DFT results

- tetragonal Ti2TaNbMo12 (space group #139): PET-MAD-S 1.6 (machine-learned potential) Hill shear modulus 78.17 GPa, Hill Young's modulus EH 203.6 GPa, largest normal-mode wavenumber at the simulation cell's Brillouin-zone center 262.6 1/cm, formation energy referenced to the P4/mmm phases of TiNbMo6 and TiTaMo6 -0.152 meV atom⁻¹, νH 0.302, vL (polycrystal) 5.274 km s⁻¹
- VCr3Fe5 (space group Imm2): MACE-MPA-0 (machine-learned potential) Hill shear modulus 87.55 GPa, Hill Young's modulus EH 223.9 GPa, largest normal-mode wavenumber at the simulation cell's Brillouin-zone center 254.2 1/cm, formation energy referenced to the I4/mmm phases of VCr8 and VFe8 70.50 meV atom⁻¹, νH 0.279, vL (polycrystal) 6.146 km s⁻¹
- MgYSc (space group P4/nmm): PET-MAD-S 1.6 (machine-learned potential) Hill shear modulus 16.44 GPa, Hill Young's modulus EH 43.61 GPa, elastic constant C11 68.48 GPa, elastic constant C12 18.18 GPa, elastic constant C13 39.81 GPa, elastic constant C33 44.67 GPa
- monoclinic La4FeOsRh2Si8 (space group #8): MACE-MPA-0 (machine-learned potential) Hill shear modulus 68.82 GPa, Hill Young's modulus EH 170.0 GPa, largest normal-mode wavenumber at the simulation cell's Brillouin-zone center 353.1 1/cm, formation energy referenced to the Amm2 phases of La2FeRhSi4 and La2OsRhSi4 0.631 meV atom⁻¹, νH 0.235, vL (polycrystal) 5.418 km s⁻¹